Calculated properties

Mn(C4H4N2)2(SeCN)2 (C2/m) | r2SCAN+rVV10 | calculated density 2.10 g/cm^3
Ag2RhF5 (Cmcm) | r2SCAN meta-GGA (remark: elastically unstable) | calculated density 5.38 g/cm^3